Computed values

H_i in amorphous InGaZnO4 with a low mass density of 5.53 g/cm³, realization no. 7 of the 168-atom cell; r2SCAN (remark: a learned potential made the glass; not checked against measurements); average relative energy across all O sites, with the most stable configuration found as zero, charge +1: 0.76 eV; standard deviation of the O-site energies, all sites, +1 charge state: 0.32 eV